Calculated properties

Formula  Symmetry  Case  Functional  Percentage ratio of third-order to harmonic forces under classical thermal sampling  4ph percentage of the scattering rate of heat-carrying modes  Wave-like tunneling share of κ_L in percent
ZrP2S7  Fddd  at 600 K  r2SCAN+rVV10  21  11  22